formula	case	theory	principal ¹³C hyperfine coupling constant of smallest magnitude [MHz]	¹³C hyperfine tensor eigenvalue with the second-largest absolute value [MHz]	A(¹³C) principal value (largest in magnitude) [MHz]	core-polarization contribution to the ¹³C isotropic hyperfine coupling constant [MHz]
4H-silicon carbide	defect pair of an oxygen interstitial defect and the carbon self-interstitial, 4H polytype, charge -1, spin 1/2, about Cs symmetry, nucleus: C with 1 C at 1.41 Å, 1 O at 1.42 Å and 2 Si at 1.83 to 1.84 Å, part of the defect, 1.41 Å from the atom with the most spin	DFT-HSE06	9.83	-17.2	-21.2	-8.91